First-principles data

Compound, Space group, Case, Theory, Remark, Result
Na4TlI5, Immm, "(010) surface, 13.2 Å film", HSEsol, -, computed band gap 4.2 eV
Sn₃Se₂S₂, P-1, -, DFT-HSE06, -, computed band gap 0.0 eV
CaY2Au2CuIn3, Amm2, "(110) surface, 5.4 Å film", DFT-PBEsol, -, surface formation energy 1.2 J/m^2
Tl₃TiTa₄, Cmmm, -, DFT-r2SCAN, doubtful: it includes the strain energy of another functional's geometry, heat of formation 0.4 eV atom⁻¹